Crystal	Symmetry	Case	Method	Theoretical energy band gap [eV]
Ti4N3	I4/mmm	(100) surface, 4.2 Å film	HSE06	0.00
Hf₂CuGe₂	C2/m	-	HSE06	0.00